{"formula": "wurtzite BP", "sg": "P63mc", "xc": "HSE06", "calculated widest gap near the Fermi level [eV]": 1.669, "calculated gap between filled and empty levels [eV]": 1.669, "experiment": "BP (zinc blende, F-43m): band gap 2.0 eV"}